Simulation summary

1. AlCOY (space group P6₃mc): PET-MAD-S 1.6 (machine-learned potential) volume 13.4 Å³ per atom
2. ordered GaP₀.₂₅As₀.₅Sb₀.₂₅ (space group R3m): r²SCAN (remark: without LO-TO splitting) highest zone-center phonon 360 cm⁻¹